Calculations on an O atom (bonded to 1 In and 2 Ga; 2.99 Å from the defect) at an O vacancy (charge 0; the missing O was bonded to 3 Ga and 1 Zn; nearest metals Ga at 1.4 Å, Ga at 1.8 Å, Ga at 2.4 Å, Zn at 2.5 Å and Ga at 3.7 Å) in amorphous indium gallium zinc oxide with an atomic ratio of In:Ga:Zn = 1:4:1 with HSE06 on r²SCAN geometries (remark: such values missed their lab check; a learned potential made the glass) yield a NQCC C_Q for ¹⁷O of 5.73 MHz. Calculations on a surface Hf atom (bonded to 6 O, and to Cl of the adsorbate; 1.9 Å below the adsorbate-free surface's top heavy atom; one of 3 alike) beside reacted GeCl4 (split into Cl3Ge (on Hf and O) and Cl (on Hf)) on surface-hydroxylated m-HfO2(-111) (2.3 OH_t and 2.3 OH_br per nm²) (coverage 0.76 per nm²) with r²SCAN+rVV10 (remark: other products may be lower) yield a smallest bond length d(Hf–O) of 2.01 Å, a largest bonded Hf–O distance of 2.25 Å and a bond length between surface Hf and adsorbate Cl of 2.73 Å. With HSE06//r²SCAN+rVV10, we obtain for the removal of one surface atom as Ge(g) on Ge(111)–H (one H per surface Ge) after uptake of 2.4 O per nm² (1.25 nm² cell) (remark: not checked against measurements; an upper bound) an E_removal (easiest site found, any ligands from the surface) of 5.44 eV. With r²SCAN+rVV10, we obtain for the reaction O-Zr(MeCp)2(OMe)* + NH3 → O-Zr(MeCp)2(NH2)* + MeOH (co-reactant's ligand exchange; following O-H* + Zr(MeCp)2Me(OMe) → O-Zr(MeCp)2(OMe)* + CH4; the grafted Zr is bonded to one O of the surface) on α-cristobalite SiO2(101) at a hydroxyl coverage of 4.9 nm⁻² (one OH per silanol Si) (1.63 nm² cell) a computed band gap of the thin slab before the reaction step (surface states included) of 3.79 eV and a computed post-reaction bandgap of the thin slab with surface states included and any volatile product desorbed of 4.20 eV. Calculations on the dissociation of adsorbed CH3CH2I into adsorbed C2H5 and I on CO-precovered Ir(111) (7.8 CO per nm²) (1.03 nm² cell) with optB88-vdW//rev-vdW-DF2 (remark: the same calculation in rev-vdW-DF2 missed its lab check on clean surfaces' barriers; the barrier may be too high, as the path starts above the reactants' lowest state; the layer rearranges into a higher form than its reference, and a lower one may exist; further bonds break past the saddle) yield a ΔE_TS relative to the clean surface (gas-phase reference for both) of 0.94 eV. With LAK on r²SCAN geometries, we obtain for an O atom (bonded to 2 In, 1 Ga and 1 Zn; to 2 In and 1 Ga without the defect; 3.43 Å from the defect) at an O vacancy with one H 4.3 Å away (charge +1; as H on metal; the missing O was bonded to 3 Ga and 1 Zn; the metals nearest to the vacant site are Ga at 2.1 Å, Zn at 2.2 Å, Ga at 2.4 Å, Ga at 2.5 Å and Ga at 3.1 Å) in amorphous InGaZnO4 with a low mass density of 5.53 g cm⁻³ (remark: such values missed their lab check; a learned potential made the glass; the structure isn't a minimum in HSE06) a NQCC C_Q for ¹⁷O of 3.09 MHz. With DFT-PBEsol, we obtain for the band of the antisymmetric Si-N stretch of N bonded to Hf and two Si (one mode per cell) at the reacting site before the step N-HfCl(NH2)2* + NH3 → N-Hf(NH2)3* + HCl (earlier: HfCl4 binds at N-H and loses Cl as HCl, then NH3 replaces the grafted group's Cl with NH2, releasing HCl (twice)) on β-Si3N4(0001) with 6.0 NH2/nm² and 6.0 NH/nm² (1.5 nm² cell) a mean bond distance of the stretching bonds of 1.693 Å. With PBEsol on HSE06 geometries, we obtain for a pair made of a substitutional Mg impurity at the Si site and a substitutional Al impurity at the Si site in 4H-carborundum (space group P63mc) (4H polytype, charge -1, spin 1, on the hexagonal site of Si and the quasi-cubic site of Si, about Cs symmetry, nucleus: Si with 4 C at 1.85 to 1.89 Å, 3.84 Å from the atom with the most spin, mean of 2 alike) (remark: the isotropic part lacks core polarization) an isotropic ²⁹Si hyperfine parameter A_iso of 8.53 MHz and an anisotropic ²⁹Si hyperfine constant b (A∥ = a + 2b) of -0.48 MHz.